DFT results

Compound  Symmetry  Functional  Result  experiment
C₈H₂₀Br₄N₂Pb  #14  r2SCAN+rVV10  Bader volume averaged over N sites 12.2 Å³; Bader volume averaged over H sites 6.0 Å³; Bader volume averaged over Pb sites 24.7 Å³; Bader volume averaged over C sites 7.8 Å³; Bader volume averaged over Br sites 40.5 Å³  -
CsAgH2  I-42d  HSE06 hybrid DFT  calculated energy band gap 3.54 eV  -
chalcopyrite AgGaSe2  I-42d  r2SCAN+rVV10  B/G 4.05; longitudinal wave speed c_L 3.75 km/s; S-wave velocity V_S 1.62 km/s; v_m 1.82 km/s; Debye temperature θ_D 187 K; κ_L,min 0.46 W/mK  Debye temperature 156 K (chalcopyrite)
Sr2Cu  C2/m  r2SCAN meta-GGA  calculated energy band gap 0.00 eV  -